Calculated properties

Cd3Se2S (space group Cc); r2SCAN+rVV10 and r2SCAN (remark: signs depend on the cell's orientation); piezoelectric modulus d31: 3.3 pC/N; piezoelectric modulus d32: 3.3 pC/N; piezoelectric modulus d33: -6.7 pC/N; piezoelectric modulus d35: -0.1 pC/N
MgGaAlTe2Se2 (space group P1); r2SCAN+rVV10 and r2SCAN (remark: signs depend on the cell's orientation); piezoelectric modulus d21: 1.0 pC/N; piezoelectric modulus d22: -1.6 pC/N; piezoelectric modulus d23: 0.5 pC/N; piezoelectric modulus d24: -0.7 pC/N; piezoelectric modulus d25: 3.6 pC/N; piezoelectric modulus d26: -0.3 pC/N
Mn2(PO4)Cl (space group Pna21); r2SCAN+U and HSE06 (remark: signs depend on the cell's orientation); piezoelectric modulus d15: -7.6 pC/N; piezoelectric modulus d24: -13.3 pC/N; piezoelectric modulus d31: -3.9 pC/N; piezoelectric modulus d32: -3.9 pC/N; piezoelectric modulus d33: 6.2 pC/N
triclinic InSe₃ (space group P1); r2SCAN+rVV10 and r2SCAN (remark: signs depend on the cell's orientation); piezoelectric modulus d11: 11.2 pC/N; piezoelectric modulus d12: 4.6 pC/N; piezoelectric modulus d13: -15.9 pC/N; piezoelectric modulus d14: -22.9 pC/N; piezoelectric modulus d15: -9.0 pC/N; piezoelectric modulus d16: 1.7 pC/N
β-BaMo₂TeO₉; r2SCAN meta-GGA (remark: signs depend on the cell's orientation); piezoelectric modulus d34: 7.5 pC/N; piezoelectric modulus d36: 15.4 pC/N
KYP4O12 (space group P21); r2SCAN meta-GGA (remark: signs depend on the cell's orientation); piezoelectric modulus d34: -3.4 pC/N; piezoelectric modulus d36: -2.0 pC/N
tetragonal K₂FeP₂O₇ (space group P4̄2₁m); r2SCAN+U and HSE06 (remark: signs depend on the cell's orientation); piezoelectric modulus d14: -1.4 pC/N; piezoelectric modulus d36: -4.4 pC/N
triclinic Sr₄Zr₄O₁₁ (space group P1); r2SCAN meta-GGA (remark: signs depend on the cell's orientation); piezoelectric modulus d31: 0.8 pC/N; piezoelectric modulus d32: 3.0 pC/N; piezoelectric modulus d33: -7.3 pC/N; piezoelectric modulus d34: -0.6 pC/N; piezoelectric modulus d35: 0.0 pC/N; piezoelectric modulus d36: -2.9 pC/N
rhombohedral ZnO (space group R3m); r2SCAN meta-GGA (remark: signs depend on the cell's orientation); piezoelectric modulus d15: -12.1 pC/N; piezoelectric modulus d22: -2.6 pC/N; piezoelectric modulus d31: -4.6 pC/N; piezoelectric modulus d33: 9.2 pC/N
tetragonal GeO₂ (space group I4̄m2); r2SCAN meta-GGA (remark: signs depend on the cell's orientation); piezoelectric modulus d15: -9.7 pC/N; piezoelectric modulus d31: -2.6 pC/N
orthorhombic GaAlO₃ (space group Pna2₁); r2SCAN meta-GGA (remark: signs depend on the cell's orientation); piezoelectric modulus d15: -7.2 pC/N; piezoelectric modulus d24: 1.9 pC/N; piezoelectric modulus d31: -0.1 pC/N; piezoelectric modulus d32: 4.3 pC/N; piezoelectric modulus d33: -4.8 pC/N
SrZnO2 (space group P3121); r2SCAN meta-GGA (remark: signs depend on the cell's orientation); piezoelectric modulus d11: 19.5 pC/N; piezoelectric modulus d14: 2.6 pC/N
Mg2InNbO6 (space group R3); r2SCAN meta-GGA (remark: signs depend on the cell's orientation); piezoelectric modulus d11: -1.8 pC/N; piezoelectric modulus d14: 3.4 pC/N; piezoelectric modulus d15: 10.7 pC/N; piezoelectric modulus d22: 3.1 pC/N; piezoelectric modulus d31: 0.0 pC/N; piezoelectric modulus d33: -0.6 pC/N
orthorhombic NaLiB₄O₇ (space group Fdd2); r2SCAN meta-GGA (remark: signs depend on the cell's orientation); piezoelectric modulus d15: -3.0 pC/N; piezoelectric modulus d24: 2.5 pC/N; piezoelectric modulus d31: 0.2 pC/N; piezoelectric modulus d32: 8.4 pC/N; piezoelectric modulus d33: -11.4 pC/N
orthorhombic MgCd₂Se₂S (space group Cmc2₁); r2SCAN+rVV10 and r2SCAN (remark: signs depend on the cell's orientation); piezoelectric modulus d15: -13.6 pC/N; piezoelectric modulus d24: -14.0 pC/N; piezoelectric modulus d31: -4.5 pC/N; piezoelectric modulus d32: -4.5 pC/N; piezoelectric modulus d33: 9.1 pC/N
PtSi3P2 (space group P1); r2SCAN meta-GGA (remark: signs depend on the cell's orientation); piezoelectric modulus d21: 0.7 pC/N; piezoelectric modulus d22: -1.4 pC/N; piezoelectric modulus d23: 0.5 pC/N; piezoelectric modulus d24: 0.3 pC/N; piezoelectric modulus d25: -0.3 pC/N; piezoelectric modulus d26: 0.9 pC/N